Relaxed structures from a DFT study of the etch step (*GeF)(*Si)2SiF + H(g) → (*Si)2SiHF + *GeF• (H• breaking the Si-Ge dimer bond, from the Si side) on Si0.5Ge0.5(100)-(2×1), with one F on each dimer atom

They can include metastable forms, forms that only their symmetry keeps from distorting, and reference structures, such as a clean host or a free molecule. Many lattices were held, and may come from another functional. Learned potentials proposed many of the starting structures, and made any amorphous part.

A slab (8 F, 28 Ge, 17 H and 28 Si atoms, net moment 1 μB), relaxed in r2SCAN+rVV10 with the first 32 atoms held:
81
Lattice="11.0667 0 0 0 11.0667 0 0 0 25" pbc="T T F"
H 3.598 0.842 6.015
H 9.121 0.841 6.005
H 4.704 1.916 6.021
H 10.257 1.954 6.036
H 0.807 3.582 6.037
H 6.372 3.599 6.016
H 1.93 4.685 6.029
H 7.483 4.721 6.046
H 9.133 6.326 6.044
H 3.584 6.371 6
H 4.724 7.489 6.036
H 10.237 7.505 6.044
H 0.831 9.102 6.049
H 6.342 9.119 6.042
H 1.928 10.234 6.016
H 7.467 10.225 6.018
Ge 2.767 0 6.959
Ge 8.3 0 6.959
Si 0 2.767 6.959
Ge 5.533 2.767 6.959
Ge 2.767 5.533 6.959
Si 8.3 5.533 6.959
Si 0 8.3 6.959
Si 5.533 8.3 6.959
Si 1.383 1.383 8.343
Ge 6.917 1.383 8.343
Si 4.15 4.15 8.343
Ge 9.683 4.15 8.343
Si 1.383 6.917 8.343
Si 6.917 6.917 8.343
Ge 4.15 9.683 8.343
Ge 9.683 9.683 8.343
Si 2.734 2.792 9.673
Si 0.049 5.527 9.707
Ge 5.535 5.53 9.733
Ge 2.754 8.277 9.746
Si 8.274 8.291 9.686
Si 5.533 11.055 9.723
Ge 11.062 0.046 9.764
Ge 8.32 2.751 9.789
Ge 4.1 1.373 11.041
Ge 9.683 6.917 11.037
Si 1.378 4.129 11.094
Si 6.931 4.165 11.092
Si 1.396 9.701 11.065
Ge 6.905 9.657 11.13
Si 9.707 1.407 11.215
Ge 4.158 6.917 11.226
Ge 5.527 2.777 12.421
Si 8.28 5.549 12.396
Ge 0.014 8.368 12.443
Si 2.721 11.03 12.425
Si 0.041 2.791 12.523
Ge 2.73 5.463 12.598
Si 5.559 8.306 12.613
Ge 8.311 11.057 12.589
Si 1.396 1.336 13.811
Si 4.135 9.761 13.828
Ge 9.669 4.218 13.855
Si 6.957 6.848 13.864
Ge 1.302 6.933 13.943
Si 9.734 9.671 13.92
Ge 6.845 1.397 13.958
Ge 4.217 4.116 14.002
Si 5.006 0.433 15.129
Ge 3.251 2.169 15.113
Ge 7.774 3.33 15.111
Ge 8.801 7.785 15.085
Si 11.063 0.051 15.197
Si 6.06 5.105 15.169
Si 10.534 6.029 15.15
Ge 2.901 8.251 15.282
F 4.185 6.991 15.422
H 10.222 0.931 16.049
F 0.955 10.238 16.156
F 5.344 11.047 16.624
F 8.271 2.926 16.744
F 5.858 5.402 16.719
F 10.891 5.632 16.655
F 8.33 8.224 16.715
F 2.726 2.509 16.751

A slab (8 F, 28 Ge, 17 H and 28 Si atoms, net moment 1 μB), relaxed in r2SCAN+rVV10 with the first 32 atoms held:
81
Lattice="11.0667 0 0 0 11.0667 0 0 0 25" pbc="T T F"
H 3.598 0.842 6.015
H 9.121 0.841 6.005
H 4.704 1.916 6.021
H 10.257 1.954 6.036
H 0.807 3.582 6.037
H 6.372 3.599 6.016
H 1.93 4.685 6.029
H 7.483 4.721 6.046
H 9.133 6.326 6.044
H 3.584 6.371 6
H 4.724 7.489 6.036
H 10.237 7.505 6.044
H 0.831 9.102 6.049
H 6.342 9.119 6.042
H 1.928 10.234 6.016
H 7.467 10.225 6.018
Ge 2.767 0 6.959
Ge 8.3 0 6.959
Si 0 2.767 6.959
Ge 5.533 2.767 6.959
Ge 2.767 5.533 6.959
Si 8.3 5.533 6.959
Si 0 8.3 6.959
Si 5.533 8.3 6.959
Si 1.383 1.383 8.343
Ge 6.917 1.383 8.343
Si 4.15 4.15 8.343
Ge 9.683 4.15 8.343
Si 1.383 6.917 8.343
Si 6.917 6.917 8.343
Ge 4.15 9.683 8.343
Ge 9.683 9.683 8.343
Si 2.732 2.794 9.673
Si 0.048 5.527 9.707
Ge 5.54 5.526 9.732
Ge 2.756 8.275 9.743
Si 8.272 8.292 9.686
Si 5.533 11.057 9.722
Ge 11.061 0.048 9.762
Ge 8.322 2.75 9.792
Ge 4.104 1.381 11.039
Ge 9.675 6.911 11.035
Si 1.372 4.126 11.096
Si 6.933 4.161 11.099
Si 1.397 9.701 11.057
Ge 6.908 9.663 11.13
Si 9.709 1.405 11.22
Ge 4.163 6.916 11.22
Ge 5.53 2.776 12.434
Si 8.282 5.544 12.407
Ge 0.012 8.365 12.426
Si 2.727 11.03 12.41
Si 0.042 2.786 12.532
Ge 2.735 5.461 12.589
Si 5.562 8.305 12.605
Ge 8.315 11.055 12.596
Si 1.408 1.326 13.808
Si 4.143 9.769 13.808
Ge 9.669 4.21 13.873
Ge 1.296 6.927 13.921
Si 6.954 6.853 13.865
Si 9.741 9.662 13.915
Ge 6.856 1.398 13.974
Ge 4.212 4.125 14.008
Si 5.009 0.432 15.126
Ge 3.255 2.168 15.108
Ge 7.766 3.337 15.133
Si 10.539 6.028 15.149
Ge 8.805 7.781 15.081
Si 0.008 0.04 15.189
Si 6.057 5.111 15.165
Ge 2.838 8.315 15.242
F 4.103 7.084 15.55
F 10.084 1.066 15.927
H 0.807 10.378 16.212
F 5.326 11.027 16.62
F 5.841 5.426 16.709
F 10.916 5.652 16.654
F 8.352 8.221 16.715
F 2.726 2.479 16.75
F 8.169 3.025 16.804
